DFT results

pristine (100) face of TiN, ordered monolayer of the sulfonic acid C4H10O3S (R-SO3H → RSO3* + ½ H2, R = butyl), coverage 3.2 molecules nm⁻², 2 per surface cell / optB88-vdW on rev-vdW-DF2 geometries (remark: not checked against measurements; noisy by about 0.05 eV) / substrate work function before coating 3.19 eV
amorphous ternary oxide containing gallium and zinc in a mole ratio of 5 to 1, Ga atom (bonded to 5 O at 1.84 to 2.06 Å), quenched structure 5, no defects / r²SCAN with semicore states (remark: such values missed their lab check; a learned potential made the glass) / C_Q (e²qQ/h) of ⁷¹Ga 10.2 MHz